DFT results

compound, space group, case, functional, remark, heat of formation [eV/atom], observed
trigonal Sr3Hf2TiO9, P-3m1, -, SevenNet-0 (machine-learned potential), -, -3.32, -
orthorhombic BaCaNb2O6, Pmm2, -, PBE, doubtful: it includes the strain energy of another functional's geometry, -2.76, -
tetragonal ordered GaAs0.8Sb0.2, I-4m2, -, PET-OMAD-S (machine-learned potential), -, -0.26, -
tetragonal MnP4, I4/mmm, initialized in the I4/mmm phase, PBE, not the ground state; doubtful: it includes the strain energy of another functional's geometry, 0.19, -
monoclinic Pd2NiPtGe4, Pm, -, PBEsol, -, -0.47, -
orthorhombic Ag3Zn3Si2, Pmm2, -, r2SCAN, -, 0.24, -
orthorhombic Rb2Co3S4, Fmmm, -, r2SCAN, -, -0.84, -
cubic Ge3N4, I-43d, -, LDA, doubtful: it includes the strain energy of another functional's geometry, -0.35, Ge3N4 (phase not stated): formation enthalpy -0.099 eV/atom (298 K)
rhombohedral Li4Tl3GaSe8, R3m, -, PBE, -, -0.64, -
InNaO, P4222, -, r2SCAN, -, -0.86, -
rhombohedral ordered CdS0.2Se0.8, R3m, -, PBEsol, -, -0.57, -
rhombohedral SnBiSbS4, R3m, -, rev-vdW-DF2, -, -0.22, -